Computed values

Calculations on the ligand transfer O* + PCl3 → O-PCl2* + Cl*, which hands Cl to a top Hf atom (originally bonded to 5 O) on amorphous HfO₂ at zero adsorbate coverage (lateral cell area of 1.19 nm²) with r²SCAN+rVV10 (remark: one patch of a glass that a learned potential made) yield an equilibrium length of the newly formed Cl-Hf bond in the optimized product structure of 2.39 Å and an equilibrium length of the newly formed P-O bond in the optimized product structure of 1.59 Å.